1. aqueous cleavage of the Sn-O bond of Sn(OH)3-OSn(OH)3 (a cluster model of SnO2) by oxalic acid, 3 additional explicit H₂O, etchant at 1 mol L⁻¹, path starting with binding of the new group at the metal center: LC-ωPBE-D3(BJ)/SMD//B3LYP-D4 (remark: this method missed its lab check; includes the metal's uptake of water; the metal may hold too few waters; forms with a further bridge, which can be much lower, were left out) Gibbs free energy of the reactant complex relative to the separated reactants at 25 °C -40.6 kJ mol⁻¹, first transition-state free energy with respect to infinitely separated reactants (tin–oxygen bond formation and hydrogen transfer, 25 °C) -22.6 kJ mol⁻¹, ΔG of the first intermediate (bond unbroken, new non-aqua ligand on the metal) vs. separated reactants at 25 °C -75.1 kJ mol⁻¹, relative Gibbs energy of TS2 (hydrogen transfer, 25 °C, separated reactants as zero) -67.2 kJ mol⁻¹, relative Gibbs energy ΔG of INT2 (bond uncleaved, incoming non-water group bound to the metal, 25 °C, separated reactants as zero) -65.4 kJ mol⁻¹, ΔG(isolated reactants → TS3) at 25 °C with the Sn-O bond forming in TS3 -61.4 kJ mol⁻¹
2. antimony-doped 3C-SiC (F-43m) with [Sb_C] = 4.5×10²⁰ cm⁻³ (0.926% of that sublattice), neutral dopants in a periodic supercell, undoped r2SCAN lattice parameters, without SOC: LAK on r2SCAN geometries (remark: not checked against measurements) Fermi-surface band velocity as a fraction of the undoped band's, corrected for folding by the dopant superlattice 1, spectral weight of the unfolded band at the Fermi surface 73 %, Sb contribution to the band at the Fermi level 3.1 %, percentage contribution of the replaced atom to the undoped band at the Fermi level 0.2 %
3. amorphous HfO2 with 6.7×10¹⁴ OH/cm², reaction O-H* + HfCl4 → O-HfCl3* + HCl at a full inhibitor layer of bis(dimethylamino)dimethylsilane (bound by SiMe2(NMe2)2 + H* → SiC4H12N* + C2H7N; 1.7 per nm²), less one molecule per cell,, lateral cell area: 1.19 nm²: r2SCAN+rVV10 (remark: not checked against measurements; from a constrained structure, not a true saddle; one patch of a glass that a learned potential made; the true top may be higher) ETS − E(separated reactants) -1.32 eV, activation barrier from the adsorbed state 0.83 eV, increase in TS energy caused by the inhibitor, relative to the uninhibited surface, each at its best site 0.32 eV
4. reaction Rh(acac)3* → Rh(CH3C(O)CHC(CH2)O)(acac)2* + H* on Rh(111) precovered with 0.6 acac per nm², 1.57 nm² cell, acac: acetylacetonate: harmonic transition-state theory on rev-vdW-DF2 (remark: this method missed its lab check on clean surfaces' barriers; may be too fast, as any rise to the separated fragments isn't counted) log10(kf/s⁻¹) at 200 °C 10.1, log10(kf/s⁻¹) at 300 °C 10.6, log10(kf/s⁻¹) at 400 °C 11.0